Calculated properties

r2SCAN+U gives Ba4FeRh2O9 [P321] a c-axis hole effective mass of 2.8 m0.

r²SCAN gives LiAg2PS4 [I-42m, No. 121] a valence-band hole effective mass within the ab plane of 0.92 m0.

r2SCAN+rVV10 gives C6H8N2NiO4S [Cmcm] a c-axis hole effective mass of 2.4 m0, a hole effective mass along the b axis of 7.4 m0 and a hole effective mass along [100] of 9.2 m0.

r²SCAN predicts that Na2Cu(NO3)4 [P2_1/c, No. 14] has a c-axis hole effective mass of 17 m0 and a hole effective mass along the b axis of 24 m0.

r²SCAN gives TlRu(PO4)2 [R-3] a valence-band hole effective mass within the ab plane of 2.3 m0 and a c-axis hole effective mass of 3.5 m0.

r2SCAN+rVV10 predicts that C28H32ClCuN8S4 [I-4, No. 82] has a valence-band hole effective mass within the ab plane of 32 m0 and a c-axis hole effective mass of 24 m0.

r2SCAN+rVV10 gives potassium calcium chloride (KCaCl3) [Cmcm, No. 63] a c-axis hole effective mass of 2.6 m0, a hole effective mass along the b axis of 3.1 m0 and a hole effective mass along [100] of 3.9 m0.

r²SCAN predicts that SrGe3S4 [Pm, No. 6] has a hole effective mass along the b axis of 0.80 m0, a hole effective mass mh* at 6° from the (100) normal of 0.91 m0 and a hole effective mass mh* at 6° from [001] of 2.6 m0.

r2SCAN+rVV10 predicts that KTlAg2I4 [I222] has a hole effective mass along [100] of 0.48 m0, a hole effective mass along the b axis of 0.49 m0 and a c-axis hole effective mass of 2.1 m0.

r2SCAN+rVV10 predicts that Cs2(O2)Br [C2/m, No. 12] has a hole effective mass along the b axis of 5.5 m0 and a mh* (2° from a) of 19 m0.

r²SCAN gives RbCO [I4/mmm, No. 139] a valence-band hole effective mass within the ab plane of 2.9 m0 and a c-axis hole effective mass of 4.8 m0.

r²SCAN predicts that RaLuAgS3 [C2/m] has a hole effective mass along the b axis of 0.38 m0, a c-axis hole effective mass of 0.80 m0 and an effective hole mass mh along the reciprocal axis a* of 14 m0.